gas-phase reaction Ir(C5Me5)(chd) + NH3 → Ir(NH2)(chd) + C5Me5H, chd: 1,3-cyclohexadiene by transition-state theory on r²SCAN-D4//PBE0-D3(BJ) (remark: not checked against measurements; the saddle lies below the separated products; the barrier from the reactants' complex may be much higher) -> log10 of the effective first-order rate constant in s⁻¹ for 100 Pa of coreactant at 200 °C -14.7, log10 of the effective first-order rate constant in s⁻¹ for 100 Pa of coreactant at 300 °C -11.8, log10 of the effective first-order rate constant in s⁻¹ for 100 Pa of coreactant at 400 °C -9.8
a free-standing (101) film of 3 cation layers cut from tetragonal (P42/nmc) ZrO2, indexed on a 3.6 × 3.6 × 5.2 Å cell, in-plane lattice relaxed, with areas as cut, bare by HSE06 on r²SCAN+rVV10 geometries (remark: not checked against measurements; the film left that phase as it relaxed, and what it became depends on the search) -> surface excess energy per unit area relative to the parent crystal, averaged over both sides 0.894 J/m^2, excess energy over the monoclinic bulk crystal (space group P21/c) 518.0 meV per cation, magnitude of the vacuum potential step across the slab 0.00 eV
interstitial Li in amorphous Si2N2O, q = +1, mean over supercells by r2SCAN (remark: a learned potential made the glass) -> Bader charge of Li at the transition state of migration 0.89 e, transition-state total magnetic moment for migration 0 μB, minimum Li–neighbour separation at the saddle point of the migration path 1.85 Å, strain energy of the amorphous host at the migration saddle point 0.56 eV
gaseous Mn(allyl)2⁻, quintet, anion of: bis(allyl)manganese by r²SCAN-D4//ωB97X-D3(BJ) (remark: the triplet is spin-contaminated, so the true gap may differ much; a ground state's spin is unsure) -> electronic energy difference (triplet minus quintet) -0.24 eV
amorphous InGaZnO4 (cooled at 3 K/ps), Ga atom (bonded to 5 O; 3.15 Å from the defect) at an O vacancy holding one H (charge +1; as H on metal; the missing O was bonded to 3 In and 1 Zn; nearest metals Zn at 2.0 Å, In at 2.0 Å, In at 2.7 Å, In at 3.1 Å and Ga at 3.3 Å) by HSE06 on r²SCAN geometries (remark: such values missed their lab check; a learned potential made the glass) -> C_Q(⁷¹Ga) 16.1 MHz
the gas-phase silylation Al(C2H5)3 + SiH4 → Al(C2H5)2(SiH3) + C2H6 by PBE0-D3(BJ)//ωB97X-D3(BJ) (remark: not checked against measurements) -> ΔH‡(298 K) relative to separated reactants on the singlet surface 90.2 kJ mol⁻¹
amorphous phase of In-Ga-Zn-O with 2:2:1 cation stoichiometry, 14 Zn atoms, melt-quench model no. 2, without defects by LAK on r²SCAN geometries (remark: such values missed their lab check; a learned potential made the glass) -> overall mean magnitude of the ⁶⁷Zn NMR quadrupolar coupling C_Q 19.8 MHz, mean absolute ⁶⁷Zn quadrupolar coupling constant C_Q over the 11 sites coordinated by 4 O atoms 21.6 MHz, mean absolute ⁶⁷Zn quadrupolar coupling constant C_Q over the 3 sites coordinated by 5 O atoms 13.0 MHz
hydroxylated (0001) surface of wurtzite-type ZnO, bearing 5.6 bridging OH groups per square nanometre, reaction O-ZnEt* + O3 → O-Zn(OOOEt)* (oxidant's insertion; following O-H* + ZnEt2 → O-ZnEt* + C2H6; the grafted Zn is bonded to one O and one OH of the surface), slab model with a 1.08 nm² lateral cell by RPBE//r²SCAN+rVV10 (remark: not checked against measurements; one determinant describes ozone poorly; the polar slab has an unscreened field) -> transition-state energy relative to the separated reactants -0.37 eV, barrier for the reverse reaction 1.88 eV